DFT results

[PBEsol] SnGeSi (C2/m): shortest center-to-vertex distance in the Si coordination polyhedron = 2.348 Å, longest Si bond length in the first coordination shell = 2.588 Å
[r²SCAN] BaMgO8Si2Sr2 (P-3m1, No. 164): ΔHf = -3.27 eV/atom
[PBE] O6Pb2SnTi (Pmm2, No. 25), in the Pb2ZrSnO6 lattice: calculated energy gap = 1.82 eV
[PBEsol] ZrNbN2 (Imma): mean density of states in a window of roughly ±0.4 eV centred on EF = 0.383 states/eV per atom
[RPBE] ScCo6InN2 (P4/mmm) (remark: doubtful: it includes the strain energy of another functional's geometry): ΔHf = -0.02 eV/atom
[PET-OMat-S (machine-learned potential)] ordered Cd0.5Zn0.5S0.75Se0.25 (P3m1, No. 156): lowest Γ-point phonon frequency excluding acoustic modes (imaginary reported as negative) = 35.93 cm^-1
[LDA] Al2C2Nb3Zr (P3m1, No. 156), at 1.5 GPa: mean atomic volume = 14.6 Å3/atom
[PBE+U] Ag4MnO6V (C2/c, No. 15): mean atomic volume = 13.7 Å3/atom